DFT results

formula; case; functional; Voronoi spin population of the atom [electrons]
c-Si; nitrogen interstitial next to substitutional carbon, charge 0, spin 1/2, about C1 symmetry, nucleus: Si with 4 Si at 2.36 to 2.45 Å, 3.37 Å from the atom with the most spin; PBEsol on HSE06 geometries; 0.040